We ran r²SCAN on orthorhombic Na5WO4N in Cmc2_1 and found that its largest component of the Pockels tensor is 1.63 pm/V, its largest EO figure of merit n³r is 8.26 pm/V and its highest n³r normalized by the relative permittivity in the field direction is 0.76 pm/V.